DFT results

Q: What does HSE06 give for an O vacancy with added 2 H near the interface of SiO2 on the polar faces of GaN (1.4 Å into the amorphous SiO2 from interface 2, the N face, (000-1), of GaN against SiO2) (remark: one site in one model; a metastable level; this method missed its lab check)?
A: The +1/0 CTL relative to the GaN VBM is 1.97 eV.

Q: What does HSE06 give for the nitrogen-vacancy–fluorine complex near the interface of Si3N4-capped polar GaN (GaN(0001)/a-Si3N4, Ga face, interface 1, distance 1.5 Å into a-Si3N4) (remark: one site in one model; a metastable level; the defect moves or rebonds away from this site; this method missed its lab check)?
A: The +2/+1 CTL relative to the GaN VBM is 2.07 eV and the +1/0 CTL relative to the GaN VBM is 1.01 eV.